At the DFT-PBE level, Pd2OsWTi4 (P4/mmm, #123) shows an atomic volume of 15.6 Å^3/atom.
According to HSE06 with spin-orbit coupling, CuLuS2 (P3m1, #156) has a calculated Eg of 2.40 eV.
According to DFT-r2SCAN, Sc2Al (P63/mmc) (remark: the magnetic order is undecided) has an abs((N_↑ − N_↓)/(N_↑ + N_↓)) at EF of 54 % and an energy advantage of parallel spin alignment over the best alternative arrangement of 2 meV per magnetic atom.
At the DFT-PBE level, TcMoUSb (F-43m, #216) shows a mass per unit volume of 12.30 g/cm³, a ΔE vs. competing phases of 220 meV/atom, a cohesive energy Ec of 5.46 eV/atom and a DOS at the Fermi level of 1.33 per eV per atom.
According to DFT-PBE, NbPtGe (Pnma) has a shear modulus G of 52.7 GPa and an elastic modulus (E) of 145 GPa.
According to DD-RSH-CAM, Li4Ca3Si2N6 (P-1) has a calculated bandgap difference (lowest direct − fundamental, DD-RSH-CAM) of 0.15 eV.
At the DFT-r2SCAN level, SrMgMn2O4 (I-42m) shows a total magnetic moment per atom of 0.00 μB per atom.
According to PBE0, BaBeNH (Pmc21) has an atomic volume of 15.9 Å^3/atom.
According to DFT-r2SCAN, Pt3PdEu4 (Pmm2, #25) has an atomic volume of 24.4 Å^3/atom.
According to DFT-r2SCAN, TbPd6Au (Fm-3m) has an atomic volume of 16.3 Å^3/atom.
According to DFT-r2SCAN, PtIrKAs2 (I-4m2, #119) (no spin) has a mass per unit volume of 8.84 g/cm³, a cohesive energy Ec of 4.34 eV/atom and a DOS at the Fermi level of 0.53 per eV per atom.
At the r2SCAN+rVV10 level, Ca3PdBr4 (P-3m1) shows a total magnetic moment per atom of 0.00 μB per atom.
At the DFT-HSE06 level, pyrite-type zinc disulfide shows a calculated minimum direct energy gap of 2.86 eV.
According to r2SCAN+rVV10, Sn2NaCsSe5 (Cc, #9) has a mass per unit volume of 4.71 g/cm³, a ΔE vs. competing phases of 40 meV/atom and a cohesive energy Ec of 3.28 eV/atom.
At the r2SCAN+U level, VMnZnO4 (Imma, #74) shows a ΔEf of -2.12 eV/atom.
At the r2SCAN+U level, Li4Ti3O8 (F222) shows a mass per unit volume of 3.52 g/cm³.